Computed values

Within optB88-vdW//rev-vdW-DF2, CH3C(O)2CHC(CH3)O adsorbed on the Ru (10-15) facet (remark: the same calculation in rev-vdW-DF2 missed its lab check) is found to have an E_form (ref. CH4(g), H2O(g), H2(g)) of 2.92 eV.
Mo(CO) on Mo(110) with 10.7 preadsorbed N atoms per nm² (periodic surface cell of 1.12 square nanometres) was studied in RPBE//rev-vdW-DF2 (remark: the same calculation in rev-vdW-DF2 missed its lab check on clean surfaces; the surface itself rearranges; the layer has a lower arrangement that the search missed), where its formation energy ΔE_f with respect to solid molybdenum and gaseous CH4, H2O and H2 equals 1.35 eV and its adsorption energy difference from the bare surface (positive if weaker) equals -0.80 eV.
Al(N(CH3)2)(dmap) adsorbed on Al/Ni-terminated NiAl(110) (dmap: 1-dimethylamino-2-propoxide) was studied in optB88-vdW//rev-vdW-DF2 (remark: the same calculation in rev-vdW-DF2 missed its lab check), where its energy of formation from Al(s), CH4(g), H2O(g), NH3(g) and H2(g) equals 2.07 eV.
amorphous InGaZnO4 (quenching rate = 270 K/ps) with one O atom replaced by F (original O coordination: 1 Ga at 1.88 Å, 2 In at 2.08 and 2.36 Å, 1 Zn at 2.28 Å, electron chemical potential at the CBM, referred to half a molecule each of F2 and O2) was studied in HISS (remark: a learned potential made the glass; not checked against measurements; one site in one model; includes a lasting rearrangement of the glass), where its formation energy at charge -1 equals 0.13 eV.
Within RPBE//rev-vdW-DF2, Rh(CO)4(ads) on CO-precovered Rh(111) with a CO areal density of 4.0 × 10^14 cm⁻² (periodic surface cell of 1.01 square nanometres) (remark: the same calculation in rev-vdW-DF2 missed its lab check on clean surfaces; a ligand is bound by another atom than usual) is found to have a formation energy ΔE_f with respect to solid rhodium and gaseous CH4, H2O and H2 of 6.61 eV and an adsorption energy difference from the bare surface (positive if weaker) of 0.39 eV.
Within HSE06 hybrid DFT, interstitial H in amorphous In-Ga-Zn oxide (In:Ga:Zn = 2:2:1) (mean over 4 sites with 1 In + 1 Ga + 1 Zn around the hydroxyl's O, Fermi level at the conduction band minimum, against ½H2) (remark: a learned potential made the glass; not checked against measurements) is found to have a formation energy at charge +1 of -0.66 eV.
near-interfacial V_O in an amorphous Al2O3/SiO2 bilayer, both layers amorphous (1.7 Å from interface 1 in a-SiO2, coordinated by 2 Si, E_F at the a-Al2O3 VBM, chemical potential referenced to O2 molecules) was studied in HSE06 hybrid DFT (remark: one site in one model; not converged with the cell's size; not checked against measurements), where its formation energy of the defect with charge q = +2 equals -0.51 eV.
Within DD-PBE0, the O-site Cl dopant in amorphous InGaZnO (In/Ga/Zn = 5/1/3) (at an O site originally bonded to In at 2.07 Å, Zn at 2.15 Å, In at 2.23 Å, In at 2.34 Å, Fermi level at the conduction band minimum, against ½Cl2 and ½O2) (remark: a learned potential made the glass; not checked against measurements; one site in one model; may include the glass's own relaxation) is found to have a formation energy at charge +1 of 0.63 eV.
Within rev-vdW-DF2, cyclo-CCCH(O)CHCHCH_ads at the Ir(211) surface (remark: this method missed its lab check) is found to have an E_form (ref. H2O(g), CH4(g), H2(g)) of 5.98 eV.
an O vacancy holding one H in amorphous In-Zn oxide (In:Zn = 1:1) (mean over sites, E_F = E_CBM, vs. ½O2 and ½H2) was studied in HSE06 hybrid DFT (remark: a learned potential made the glass; not checked against measurements), where its formation energy at charge +1 equals 2.56 eV.
SiBr2N(CH3)2(ads) on Si-terminated TiSi2(111), C54 phase was studied in r2SCAN+rVV10//rev-vdW-DF2 (remark: the same calculation in rev-vdW-DF2 missed its lab check), where its formation energy relative to CH4(g), NH3(g), SiH4(g), HBr(g) and H2(g) equals -1.41 eV.
Within r2SCAN+rVV10//rev-vdW-DF2, MoNCl2 adsorbed on Mo/N-terminated β-Mo2N(001) (remark: the same calculation in rev-vdW-DF2 missed its lab check) is found to have a formation energy ΔE_f with respect to solid molybdenum and gaseous HCl, NH3 and H2 of -3.18 eV.